Calculated properties

| Crystal | System | Method | Remark | Mean ICOHP per H–O bond, added H with 1 O neighbours [eV] | ICOBI-derived mean bond order of H–O bonds formed by added H having 1 O in the first coordination shell |
|---|---|---|---|---|---|
| SrO-terminated, hydroxylated and reconstructed tetragonal SrTiO₃(001) surface with two-Sr-bridging OH and lattice OH, after uptake of 1.7 HF per nm² | A = 1.21 nm² per surface cell | r2SCAN+rVV10 | from a provisional projection | -9.07 | 0.69 |
| hexagonal La₂O₃(0001) dosed from the pristine state to 7.5 adsorbed HBr per nm² | A = 1.20 nm² per surface cell | r2SCAN+rVV10 | a rebuilt layer, which a real surface needn't reach; from a provisional projection | -9.41 | 0.76 |
| TiO₂(001) (anatase, initially bare) after HBr adsorption to a surface coverage of 5.5 per square nanometer | A = 1.28 nm² per surface cell | r2SCAN+rVV10 | a rebuilt layer, which a real surface needn't reach; from a provisional projection; the starting surface has a lower form | -8.85 | 0.71 |